According to HSE06, LaAg₃F₆ [P2₁/c] has a calculated bandgap of 3.16 eV.

At the r2SCAN+U shifted to the HSE06 gap level, MnGe₂O₆ [C2/c] shows a refractive index for 589 nm light polarised parallel to the b-axis of 2.09, a refractive index at 589 nm nearly normal to the ab plane of 2.11 and a n(589 nm) at 7° from the a axis of 2.13.

At the r2SCAN level, YRu₂GeP [I4mm] shows a g(EF) of 0.32 per eV per atom.

At the r2SCAN+rVV10 level, C₁₀H₆O₄ [P2₁/c] shows an energy above the ground-state hull of 351 meV per atom, a cohesion energy of 5.36 eV per atom and a mass per unit volume of 1.65 g cm⁻³.

According to r2SCAN+U, Na₂CaFeO₄ [I4̄] has a formation enthalpy of -1.97 eV per atom.

According to r2SCAN, CsPbF₃ (caesium lead fluoride) [R3c] has an average QTAIM atomic volume of Cs of 36.4 Å3, an average QTAIM atomic volume of Pb of 22.1 Å3 and an average QTAIM atomic volume of F of 17.3 Å3.

According to r2SCAN+rVV10, C₇H₁₄Cl₂O₃ [Pmn2₁] has a C 2p orbital occupancy per atom of 2.7, a centroid of the occupied C 2p PDOS (E_VBM = 0) of -4.58 eV, a H 1s orbital occupancy per atom of 0.7, a centroid of the occupied H 1s PDOS (E_VBM = 0) of -4.60 eV, an O 2p orbital occupancy per atom of 4.5 and a centroid of the occupied O 2p PDOS (E_VBM = 0) of -3.17 eV.

At the r2SCAN level, YRu3Ga2 [P6/mmm] shows an atomic volume of 17.0 Å³ per atom.

At the r2SCAN level, Rb₃BiO₃ [P2₁3] shows a mean atoms-in-molecules (AIM) charge on Rb of 0.82 e, a mean atoms-in-molecules (AIM) charge on Bi of 1.47 e and a mean atoms-in-molecules (AIM) charge on O of -1.31 e.

At the r2SCAN+rVV10 level, CsAgCmSe3 [Cmcm] shows a ρλ product along the least favorable axis of 295 ×10⁻¹⁶ Ω m² and a spin polarization P of the electric current of 98 %.

According to r2SCAN, Zr₆ZnBi [Pm3̄] has a 4d-projected local density of states at the Fermi level per eV per zirconium atom of 1.05, a 3d-projected local density of states at the Fermi level per eV per zinc atom of 0.026, a 6s-projected local density of states at the Fermi level per eV per bismuth atom of 0.029 and a 6p-projected local density of states at the Fermi level per eV per bismuth atom of 0.30.

According to r2SCAN+rVV10, Fr₂TlLaI₆ [Fm3̄m] has a calculated smallest direct gap of 3.25 eV, a calculated electronic band gap Eg with SOC included of 3.02 eV and a calculated Eg^dir (with SOC) of 3.03 eV.

At the r2SCAN level, Sc₆Ge₂Te₃Se [C2/m] shows an elastic stiffness constant C46 of -6.7 GPa.

At the r2SCAN level, Ba₃AgAl₄ [Pmmn] shows a CIELAB lightness L* of 76, a CIE 1976 a* coordinate of 2, a CIE 1976 b* coordinate of 1 and a C* value in CIELAB color space of 2.

According to r2SCAN shifted to the HSE06 gap, Rb₂CrAgH₆ [P3̄m1] has an E_onset (direct absorption, α = 1/μm) of 3.71 eV, a calculated absorption onset energy minus bandgap of 0.60 eV, an E_onset (direct absorption, α = 10/μm) of 3.99 eV, an α at 589 nm (direct transitions only) of 0.00 per μm and a η_max of an ideal 0.5 μm thick solar cell (direct transitions only) of 0.6 %.

At the r2SCAN level, Bi₃O₂(PO₄)₂ [P1̄] shows a CBM effective mass of 6.60 m_e.

At the r2SCAN level, K₃BiTa₂O₉ [P3̄m1] shows a bismuth electric field gradient (Vzz) of -1.64 ×10²¹ V/m², an asymmetry parameter η of the Bi EFG tensor of 0.00, an absolute value of the nuclear quadrupole coupling constant of bismuth of 16.7 MHz, a highest nuclear quadrupole resonance frequency of bismuth of 2.79 MHz, a tantalum electric field gradient (Vzz) of 1.03 ×10²¹ V/m² and an asymmetry parameter η of the Ta EFG tensor of 0.00.

According to r2SCAN, La₂CrN₃ [Immm] has a lanthanum electric field gradient (Vzz) of 3.31 ×10²¹ V/m², an asymmetry parameter η of the La EFG tensor of 0.53, an absolute value of the nuclear quadrupole coupling constant of lanthanum of 16.5 MHz, a highest nuclear quadrupole resonance frequency of lanthanum of 3.43 MHz, a chromium electric field gradient (Vzz) of 10.1 ×10²¹ V/m² and an asymmetry parameter η of the Cr EFG tensor of 0.49.

At the r2SCAN level, Au4In2Ga [Cmcm] shows an interband part of Im ε(ω) at a photon energy of 3 eV of 6.2 and an interband part of Im ε(ω) at a photon energy of 5 eV of 3.7.

According to r2SCAN+rVV10, Cu2GeTe3 [Imm2] has a reflectivity for light of wavelength 450 nm of 37 %, a reflectivity for light of wavelength 550 nm of 34 %, a reflectivity for light of wavelength 633 nm of 30 % and a reflectivity for light of wavelength 650 nm of 30 %.

According to r2SCAN, Sc₂IrGa₅ [I4/mmm] has a formation enthalpy of -0.57 eV per atom.

According to r2SCAN+rVV10, the 121Sb Mössbauer spectrum of Sn5SbTe4 [I4/m] has a Sb isomer shift δ (vs. InSb) of -0.66 mm/s, an electric quadrupole interaction parameter eQV_zz for antimony of -3.24 mm/s, an antimony electric field gradient (Vzz) of 7.40 ×10²¹ V/m² and an asymmetry parameter η of the Sb EFG tensor of 0.00.

According to r2SCAN with spin–orbit coupling, AgHfO(PO₄) [C2/c] has a spin-splitting energy ΔE (VB) of 0.00 meV, a valence-band spin-splitting constant of 0.00 eV Å, a conduction-band spin splitting of 0.00 meV and a conduction band spin splitting parameter αc of 0.00 eV Å.

At the r2SCAN level, La₂Pd₄AuAs₃ [P4̄m2] shows a mean atoms-in-molecules (AIM) charge on La of 1.68 e, a mean atoms-in-molecules (AIM) charge on Pd of -0.41 e, a mean atoms-in-molecules (AIM) charge on Au of -0.49 e and a mean atoms-in-molecules (AIM) charge on As of -0.41 e.